Computed values

Crystal, Symmetry, Method, Tc assuming an effective Coulomb repulsion μ* of 0.10 [K], Tc assuming an effective Coulomb repulsion μ* of 0.16 [K]
Pd₃Bi₂S₂, "I2₁3, no. 199", PBEsol + SOC, 0.36, 0.00
MgAgAu₂, "I4/mmm, no. 139", r²SCAN, 0.00, 0.00
LaRhSi3, I4mm, r²SCAN, 3.6, 1.2
SrGa4, I4/mmm, r²SCAN, 0.14, 0.00
La2Ru3RhGe4, P-4m2, r²SCAN, 0.00, 0.00
CuAl, "P2₁/m, no. 11", r²SCAN, 0.00, 0.00
BaMg₂InGa, "I4mm, no. 107", r²SCAN, 0.13, 0.00
MgCu2-type SrPt₂, -, PBEsol + SOC, 0.96, 0.21